HfNi$_{2}$Ga/AlN (0001) was studied in r2SCAN, where its interfacial energy per unit area (γ$_{int}$) equals 1.69 J m-2.
Lu on InAlAs2(001) was studied in r2SCAN, where its interfacial energy per unit area (γ$_{int}$) equals -2.62 J m-2.
Pd$_{3}$Sn/SiGe (110) was studied in r2SCAN, where its interfacial energy per unit area (γ$_{int}$) equals 0.19 J m-2.
ReSi/H-terminated diamond (001) was studied in r2SCAN, where its interfacial energy per unit area (γ$_{int}$) equals 2.52 J m-2.
Zr/ZnO (0001) was studied in r2SCAN, where its interfacial energy per unit area (γ$_{int}$) equals -6.87 J m-2.
Within r2SCAN, Hf$_{3}$Rh$_{5}$/AlGaAs$_{2}$ (001) is found to have an interfacial energy per unit area (γ$_{int}$) of 0.90 J m-2.
Within r2SCAN, ScNi$_{2}$Ga/AlGaN$_{2}$ (0001) is found to have an interfacial energy per unit area (γ$_{int}$) of 0.26 J m-2.
ScNi$_{2}$/AlN (0001) was studied in r2SCAN, where its interfacial energy per unit area (γ$_{int}$) equals 1.69 J m-2.
ScNiGa$_{2}$/ZnO (0001) was studied in r2SCAN, where its interfacial energy per unit area (γ$_{int}$) equals -2.94 J m-2.
Within r2SCAN, NiSi$_{2}$/Si (111), with H segregated at the interface is found to have an interfacial energy per unit area (γ$_{int}$) of 0.48 J m-2.
MoSi2 on InGaP2(110) was studied in r2SCAN, where its interfacial energy per unit area (γ$_{int}$) equals 1.71 J m-2.
Within r2SCAN, PdSn$_{3}$/4H-SiC (000$\bar{1}$) is found to have an interfacial energy per unit area (γ$_{int}$) of 1.63 J m-2.
Within r2SCAN, MgAu/Si (111) is found to have an interfacial energy per unit area (γ$_{int}$) of 0.70 J m-2.
CoSi$_{2}$/Si (110), with O segregated at the interface was studied in r2SCAN, where its interfacial energy per unit area (γ$_{int}$) equals -0.03 J m-2.
Pd3Pb on AlP(110) was studied in r2SCAN, where its interfacial energy per unit area (γ$_{int}$) equals 0.27 J m-2.
Within r2SCAN, NbC/CdSe (000$\bar{1}$) is found to have an interfacial energy per unit area (γ$_{int}$) of 0.09 J m-2.
Cd/Ga$_{2}$AsP (001) was studied in r2SCAN, where its interfacial energy per unit area (γ$_{int}$) equals 0.67 J m-2.
ScH$_{2}$/β-Ga$_{2}$O$_{3}$ ($\bar{2}$01) was studied in r2SCAN, where its interfacial energy per unit area (γ$_{int}$) equals -4.26 J m-2.
VB/O-terminated diamond (110) was studied in r2SCAN, where its interfacial energy per unit area (γ$_{int}$) equals -1.44 J m-2.
V$_{2}$AlC/β-Ga$_{2}$O$_{3}$ (001) was studied in r2SCAN, where its interfacial energy per unit area (γ$_{int}$) equals 0.01 J m-2.
Within r2SCAN, Ti$_{3}$Sb/ZnTe (110) is found to have an interfacial energy per unit area (γ$_{int}$) of 0.32 J m-2.
Within r2SCAN, PdGa on 3C-SiC(001) is found to have an interfacial energy per unit area (γ$_{int}$) of 1.98 J m-2.
Within r2SCAN, Nb$_{3}$Ga$_{2}$/3C-SiC (001) is found to have an interfacial energy per unit area (γ$_{int}$) of 1.80 J m-2.
Within r2SCAN, Ni$_{2}$Si/Si (110), with Sn segregated at the interface is found to have an interfacial energy per unit area (γ$_{int}$) of 1.11 J m-2.
RhTe/4H-SiC (000$\bar{1}$) was studied in r2SCAN, where its interfacial energy per unit area (γ$_{int}$) equals 0.99 J m-2.
LaSe on diamond(110) was studied in r2SCAN, where its interfacial energy per unit area (γ$_{int}$) equals 4.70 J m-2.
ZrW2 on O-terminated diamond(111) was studied in r2SCAN, where its interfacial energy per unit area (γ$_{int}$) equals -4.67 J m-2.
Nb$_{3}$Os/4H-SiC (0001) was studied in r2SCAN, where its interfacial energy per unit area (γ$_{int}$) equals 1.71 J m-2.
Er$_{3}$Si$_{5}$/Si (111), with Ag segregated at the interface was studied in r2SCAN, where its interfacial energy per unit area (γ$_{int}$) equals 0.70 J m-2.
PtGe$_{2}$/GaSb (110) was studied in r2SCAN, where its interfacial energy per unit area (γ$_{int}$) equals 0.54 J m-2.
Zr$_{3}$In/β-Ga$_{2}$O$_{3}$ (001) was studied in r2SCAN, where its interfacial energy per unit area (γ$_{int}$) equals -3.81 J m-2.
Within r2SCAN, IrSi/Si (001), with Ti segregated at the interface is found to have an interfacial energy per unit area (γ$_{int}$) of 0.90 J m-2.